Computed values

formula	space group	case	theory	result
Ba₈SrAu₆	R3̄, rhombohedral	Au-197 Mossbauer data	r²SCAN+rVV10	Au quadrupole splitting -0.50 mm/s; electric field gradient (EFG) Vzz at gold nuclei -4.68 ×10²¹ V/m²; η of the EFG at Au 0.16
RbIr(PO₄)₂	R3̄, rhombohedral	Ir-193 Mossbauer data	r²SCAN	Ir quadrupole splitting 2.17 mm/s; electric field gradient (EFG) Vzz at iridium nuclei 14.1 ×10²¹ V/m²; η of the EFG at Ir 0.02